We ran GGA-PBEsol on the band of the Si-O stretch of OH bonded to Si (mixed with the bend of OH bonded to Si; motion of the slab's own bonds; 9 modes per cell) at the reacting site before the step O-H* + Si(nPr)(OMe)3 → O-Si(nPr)(OMe)2* + MeOH on α-cristobalite SiO2(101) surface with 4.9 single silanol groups per nm² (A_cell = 1.6 nm²) (remark: such values missed their lab check in r2SCAN+rVV10) and found that its harmonic wavenumber (intensity-weighted mean) is 911 cm-1.